Simulation summary

crystal & system & functional & remark & number of free electrons per dopant \\
\hline
3C polytype of SiC (F-43m) with arsenic substituting for 6.25% of the silicon at a dopant density of 3.0×10²¹ cm⁻³ & periodic array of neutral dopants, at the undoped r2SCAN lattice, no spin-orbit coupling & r²SCAN & not checked against measurements & 1 \\